When polar orthorhombic (Pca21) Hf0.5Zr0.5O2 with Sr on 3.12% of the cation sites and compensating vacancies on 1.56% of the O sites ((001) film at +1% biaxial strain, one quasi-random Zr16Hf15SrO63 cell, uniform polarization reversal with oxygen crossing the cation planes, through Pbcm) is calculated with PBEsol (remark: the same calculation in r2SCAN+rVV10 missed its lab check; real films switch at far lower fields), the intrinsic coercive field from the maximum slope of the switching path, forward is 16.7 MV/cm and the intrinsic coercive field for backward switching, from the steepest slope of the energy path is 16.7 MV/cm.